First-principles data

With r2SCAN+D4, we obtain for monoclinic TiNbTe₄ [C2/m] (no spin) a formation energy from the elements of -0.69 eV per atom.
With r2SCAN, we obtain for tetragonal HfTiRu₂ [P4/mmm] a formation energy from the elements of -0.81 eV per atom.